First-principles data

r2SCAN+rVV10 gives a shorted capacitor of polar (Pca21) Hf0.5Zr0.5O2 (001) between Ti-ended TiN(111) electrodes (8 cation planes thick, ordered alloy, rock-salt TiN strained to fit the film, abrupt single-domain model, polarization counted from cubic fluorite, with La in place of all the outermost cations and 1/2 O removed for each outermost cation at its top interface, polarized toward the top interface, at the interface that the polarization points away from) (remark: not checked against measurements) a number of contacts per unit area between film Hf and electrode Ti atoms of 13.9 per nm², a shortest Hf(film)–Ti(electrode) distance of 2.94 Å and a mean contact distance d(Hf_film–Ti_electrode) of 3.46 Å.